DFT results

Crystal & Space group & Case & Functional & Remark & Surface energy [J m-2] \\
\hline
NbGeAs & P4/nmm & (100) slab, 5.3 Å thick film & HSE06 hybrid DFT & doubtful: it includes the strain energy of another functional's geometry & 1.85 \\